Calculated properties

When antiperovskite Ti3TlC (lattice parameters set to Ti3AlC values) is calculated with PBE, the electronic density of states near the Fermi level (within about 0.2 eV) is 0.789 states/eV per atom.

When monoclinic ordered NiSi0.25Ge0.75 [Pm, monoclinic] (biaxial ε_∥ = -1.6%, (100) plane) is calculated with SCAN, the electronic density of states near the Fermi level (within about 0.2 eV) is 0.254 states/eV per atom.

When monoclinic Ag4PdCuSn2 [Pm, monoclinic] (biaxial ε_∥ = +0.75%, (001) plane) is calculated with PBEsol, the electronic density of states near the Fermi level (within about 0.2 eV) is 0.303 states/eV per atom, the E_strain is 0.874 meV per atom and the half-trace of the in-plane stress tensor (compression negative) is 1.097 GPa.

When trigonal ordered TiS1.5Se0.5 [P3m1, trigonal] (biaxial ε_∥ = -2.4%, (0001) plane) is calculated with LDA (VWN), the electronic density of states near the Fermi level (within about 0.2 eV) is 0.305 states/eV per atom.